Computed values

Compound & Symmetry & Case & Theory & Remark & E$_{surf}$ [J m-2] & measured \\
\hline
NbTi$_{2}$N$_{3}$ & Immm, No. 71 & (001) face, 18.3-Å-thick slab & PBE & - & 2.4 & - \\
anatase hafnium dioxide & I4$_{1}$/amd, No. 141 & (001) face, 13.2-Å-thick slab & SevenNet-0 (machine-learned potential) & - & 1.3 & - \\
ordered Cd$_{0.2}$Hg$_{0.8}$Te & R3m, No. 160 & (11-20) face, 6.9-Å-thick slab & PBEsol & - & 0.2 & - \\
InScNBi & P3m1, No. 156 & (11-20) face, 5.3-Å-thick slab & PBE & doubtful: the cells may differ in a second way, such as a distortion that only some of them made, so their differences needn't come from the stated change & -0.1 & - \\
ZnMg$_{2}$Si$_{2}$ & P2/c, No. 13 & (001) face, 16.7-Å-thick slab & PBE+D4 & doubtful: it includes the strain energy of another functional's geometry & 0.9 & - \\
GaAl$_{5}$As$_{6}$ & P31m, No. 157 & (10-10) face, 6.1-Å-thick slab & PBEsol & doubtful: it includes the strain energy of another functional's geometry & 0.8 & - \\
GaScY$_{2}$N$_{4}$ & Cm, No. 8 & (010) face, 4.9-Å-thick slab & r2SCAN & - & 2.5 & - \\
NbYN$_{2}$S & P-6m2, No. 187 & (11-20) face, 3.6-Å-thick slab & PBEsol & - & 0.9 & - \\
Ti2Pt2AlAs & Pmn21 & (100) surface, 5.8 Å film & PET-OMAD-S (machine-learned potential) & doubtful: the cells may differ in a second way, such as a distortion that only some of them made, so their differences needn't come from the stated change & 1.7 & - \\
Hg$_{2}$Mg & C2/m, No. 12 & (001) face, 6.8-Å-thick slab & MACE-MPA-0 (machine-learned potential) & doubtful & 0.4 & - \\
hexagonal molybdenum phosphide & - & (11-20) face, 9.7-Å-thick slab & PBE & - & 2.4 & - \\
CoRh & P6$_{3}$/mmc, No. 194 & (10-10) face, 4.6-Å-thick slab & MACE-MPA-0 (machine-learned potential) & - & 1.9 & - \\
titanium monosilicide & Cmmm, No. 65 & (010) face, 10.5-Å-thick slab & PET-MAD-S 1.6 (machine-learned potential) & - & 1.3 & - \\
alpha-diplatinum silicide & - & (101) face, 9.9-Å-thick slab & PBEsol & doubtful: it includes the strain energy of another functional's geometry & 1.5 & - \\
CdSnTe$_{2}$ & R-3m, No. 166 & (11-20) face, 6.5-Å-thick slab & LDA & - & 0.5 & - \\
ordered Cd$_{0.5}$Zn$_{0.5}$S & P6$_{3}$mc, No. 186 & (10-10) face, 10.4-Å-thick slab & PBE & - & 0.4 & - \\
SC16 gallium(III) arsenide & - & (110) face, 4.9-Å-thick slab & Tersoff (force field) & doubtful: the cells may differ in a second way, such as a distortion that only some of them made, so their differences needn't come from the stated change & 0.8 & GaAs (zinc-blende, F-43m): surface energy 0.86 J/m² ((110) face) \\
hcp aluminum & - & (10-10) face, 9.8-Å-thick slab & PBEsol & - & 1.0 & Al (fcc, Fm-3m): mean surface energy 1.169 J/m² (polycrystal, ultrasonic measurement) \\
manganese antimonide & P6$_{3}$/mmc, No. 194 & (10-10) face, 3.4-Å-thick slab & MACE-MPA-0 (machine-learned potential) & - & 0.6 & - \\
BiSn & Cmce, No. 64 & (001) face, 13.0-Å-thick slab & PBE & doubtful: it includes the strain energy of another functional's geometry & 0.4 & - \\
MgSrSe$_{2}$ & P4/mmm, No. 123 & (110) face, 8.9-Å-thick slab & PBEsol & - & 0.3 & - \\
ordered Zr$_{0.5}$Ti$_{0.5}$C & R-3m, No. 166 & (11-20) face, 8.0-Å-thick slab & PBE & - & 3.2 & - \\
AlFeMo & I4mm, No. 107 & (100) face, 5.7-Å-thick slab & EAM (force field) & - & 1.6 & - \\
Al$_{2}$ScLaO$_{6}$ & Imm2, No. 44 & (100) face, 10.6-Å-thick slab & PET-OMat-S (machine-learned potential) & doubtful: the cells may differ in a second way, such as a distortion that only some of them made, so their differences needn't come from the stated change & 1.1 & - \\